DFT results

r2SCAN gives a Ta3B2(201) slab (P4/mbm) a WF of 4.45 eV. r2SCAN gives a Tb2Ir2Ga(11-1) slab (C2/c) a WF of 3.40 eV. r2SCAN predicts that a NiV9O15(211) slab (P-1) has a WF of 3.91 eV. r2SCAN predicts that a Ti2NbC2(11-1) slab (C2/c) has a WF of 3.44 eV. r2SCAN gives a Hf2NiAl3(11-23) slab (R-3m) (without spin polarization) a WF of 4.09 eV. LDA predicts that a TiSi2-type TiGe2(001) slab has a WF of 4.30 eV. r2SCAN predicts that the (001) surface of Ta5Mo4Fe (P4/mmm) has a WF of 4.13 eV. r2SCAN predicts that the (111) surface of A15 Mo3Si (Pm-3n) has a WF of 4.13 eV. RPBE gives the (013) surface of WPt2 (Immm) a WF of 5.06 eV. r²SCAN+D4 predicts that a Ti2AsTe2(0001) slab (R-3m) has a WF of 4.99 eV. r2SCAN predicts that a CaLu2Co9(11-26) slab (R-3m) has a WF of 3.54 eV. r2SCAN gives a Th2Se3(101) slab (Pnma) a WF of 3.86 eV.